Computed values

crystal, system, method, remark, initial-state O 1s binding-energy shift (relative to its element's mean in the defect-free film) [eV], initial-state O 1s binding-energy shift (relative to the same atom without the defect) [eV]
InGaZnO4 in the amorphous phase, "O atom (bonded to 2 Ga and 2 Zn; 3.91 Å from the defect) at an O vacancy holding one H (charge +1; as H on metal; the missing O was bonded to 2 Ga and 1 Zn; nearest metals Ga at 1.8 Å, Zn at 2.0 Å, Ga at 2.8 Å, Zn at 3.2 Å and In at 3.3 Å)", r²SCAN, "not checked against measurements; a learned potential made the glass; without the cell's charged background, about 0.2 eV higher per unit of positive charge; with the core hole its sign may differ", -0.38, -0.09